DFT results

Task: estimate the LAK result for RuPtGa$_{2}$ (Fm-3m).
Answer: N(E) within ~0.2 eV of E$_{F}$ 0.374 states/eV per atom

Task: estimate the SG4 result for La$_{4}$SnSe$_{3}$ (I4/mmm).
Answer: N(E) within ~0.2 eV of E$_{F}$ 0.438 states/eV per atom

Q: What does HSE06 give for IrAg$_{7}$ (Fm-3m)?
A: The N(E) within ~0.2 eV of E$_{F}$ is 0.301 states/eV per atom.

Task: estimate the OFR2 result for Ti$_{3}$Te (Cmcm).
Answer: N(E) within ~0.2 eV of E$_{F}$ 0.884 states/eV per atom

Q: What does mBEEF give for Ca4La4IrRu (I4/mmm) (+1% biaxial strain in the (001) plane)?
A: The N(E) within ~0.2 eV of E$_{F}$ is 0.759 states/eV per atom.

Q: What does PBEsol give for Sr$_{2}$RuGa (R3m) (+1.5% biaxial strain in the (0001) plane)?
A: The N(E) within ~0.2 eV of E$_{F}$ is 0.844 states/eV per atom, the ⟨v$_{F}$⟩ is 3.401 10⁵ m/s, the E(ε) − E(0) is 5.010 meV/atom and the half-trace of the in-plane stress tensor (compression negative) is 1.565 GPa.

Task: estimate the LDA (VWN) result for zirconium disilicide (P6$_{4}$22) (on the lattice of TaSi2).
Answer: N(E) within ~0.2 eV of E$_{F}$ 0.444 states/eV per atom

Q: What does PBEsol give for strontium disilicide (P6$_{3}$mc) (on the lattice of BaSi2)?
A: The N(E) within ~0.2 eV of E$_{F}$ is 0.163 states/eV per atom, the direction-averaged ρλ is 66.20 10⁻¹⁶ Ω m² and the resistivity–mean free path product in the basal plane is 64.61 10⁻¹⁶ Ω m².

Task: estimate the r2SCAN result for Ti$_{3}$Ru (Immm).
Answer: N(E) within ~0.2 eV of E$_{F}$ 1.006 states/eV per atom and ⟨v$_{F}$⟩ 2.739 10⁵ m/s

Task: estimate the MS2 result for LaNiBi2 (P4/nmm).
Answer: N(E) within ~0.2 eV of E$_{F}$ 0.653 states/eV per atom

Task: estimate the vdW-DF-C09 result for ZrV$_{3}$C$_{4}$ (Pmm2) (on the lattice of TiV3C4).
Answer: N(E) within ~0.2 eV of E$_{F}$ 0.489 states/eV per atom

Q: What does BEEF-vdW give for Co$_{3}$Ag$_{2}$Al (C2/m)?
A: The N(E) within ~0.2 eV of E$_{F}$ is 0.847 states/eV per atom, the spin polarisation in the vicinity of the Fermi level is -59.54 % and the maximum local spin moment is 1.805 μB.

Task: estimate the PBEsol result for Ti4RhIn (P4/mmm).
Answer: N(E) within ~0.2 eV of E$_{F}$ 0.657 states/eV per atom, G$_{Hill}$ 62.13 GPa, Hill-averaged Young's modulus 161.5 GPa, C$_{11}$ 232.0 GPa, C$_{12}$ 86.62 GPa and C$_{13}$ 116.4 GPa

Task: estimate the HSE06 result for SrPdIn (C2/m).
Answer: N(E) within ~0.2 eV of E$_{F}$ 0.503 states/eV per atom

Task: estimate the vdW-DF3-opt1 result for SrPtAl (P-62m).
Answer: N(E) within ~0.2 eV of E$_{F}$ 0.501 states/eV per atom

Task: estimate the r2SCAN result for Mg2PtAg (P4/mmm).
Answer: N(E) within ~0.2 eV of E$_{F}$ 0.333 states/eV per atom, ⟨v$_{F}$⟩ 8.308 10⁵ m/s, G$_{Hill}$ 30.97 GPa, Hill-averaged Young's modulus 83.43 GPa, C$_{11}$ 116.5 GPa and C$_{12}$ 77.62 GPa

Q: What does r²SCAN-L give for BaMgPd2Ag2 (P-3m1)?
A: The N(E) within ~0.2 eV of E$_{F}$ is 0.399 states/eV per atom.

Q: What does LDA give for VMo (Cmm2) (on the lattice of NbMo)?
A: The N(E) within ~0.2 eV of E$_{F}$ is 1.125 states/eV per atom.

Q: What does mBEEF give for PtAl$_{4}$Sn (P4/mmm) (on the lattice of PtAl4Ge)?
A: The N(E) within ~0.2 eV of E$_{F}$ is 0.214 states/eV per atom.

Task: estimate the r2SCAN result for NbW$_{4}$ (I4/m).
Answer: N(E) within ~0.2 eV of E$_{F}$ 0.365 states/eV per atom

Q: What does vdW-DF3-opt2 give for Pd$_{3}$PtGeSi$_{3}$ (P4mm)?
A: The N(E) within ~0.2 eV of E$_{F}$ is 0.345 states/eV per atom.

Q: What does WC give for SrGaN (P4/nmm)?
A: The N(E) within ~0.2 eV of E$_{F}$ is 0.170 states/eV per atom.

Q: What does WC give for Ta5Ru3 (Cmmm)?
A: The N(E) within ~0.2 eV of E$_{F}$ is 0.658 states/eV per atom.

Task: estimate the r²SCAN+rVV10 result for Ta2MoSe4Te2 (P3m1) (-3.6% uniaxial strain along [11-20]).
Answer: N(E) within ~0.2 eV of E$_{F}$ 0.563 states/eV per atom, E(ε) − E(0) 13.76 meV/atom and uniaxial stress (+ tensile, − compressive) -5.283 GPa

Q: What does rVV10 give for Ag2Pt5Cu (I4/mmm) (remark: doubtful: the k-mesh, or the interpolation on it, may be too coarse)?
A: The N(E) within ~0.2 eV of E$_{F}$ is 0.783 states/eV per atom.

Task: estimate the WC result for Y$_{2}$GeS (R-3m).
Answer: N(E) within ~0.2 eV of E$_{F}$ 0.303 states/eV per atom and ⟨v$_{F}$⟩ 4.469 10⁵ m/s

Task: estimate the HSEsol+SOC result for BaPdSn (P6$_{3}$/mmc) (on the lattice of BaCuSn).
Answer: N(E) within ~0.2 eV of E$_{F}$ 0.826 states/eV per atom

Q: What does LDA give for MgTaCo$_{2}$ (P4/mmm) (+1.6% biaxial strain in the (001) plane, other dimensions held)?
A: The N(E) within ~0.2 eV of E$_{F}$ is 0.927 states/eV per atom, the ⟨v$_{F}$⟩ is 2.501 10⁵ m/s, the spin polarisation in the vicinity of the Fermi level is 10.15 % and the maximum local spin moment is 0.204 μB.

Q: What does AM05+SOC give for V3WAl2C2 (P3m1)?
A: The N(E) within ~0.2 eV of E$_{F}$ is 0.545 states/eV per atom.

Task: estimate the r²SCAN+SOC result for CrB-type niobium monoboride.
Answer: N(E) within ~0.2 eV of E$_{F}$ 0.226 states/eV per atom and ⟨v$_{F}$⟩ 6.118 10⁵ m/s

Q: What does HISS give for TaTiC (Cm)?
A: The N(E) within ~0.2 eV of E$_{F}$ is 0.335 states/eV per atom.

Q: What does HSE06 give for VCrPt$_{4}$ (Pmmm) (+1.5% uniaxial strain along [010])?
A: The N(E) within ~0.2 eV of E$_{F}$ is 0.518 states/eV per atom and the spin polarisation in the vicinity of the Fermi level is 22.87 %.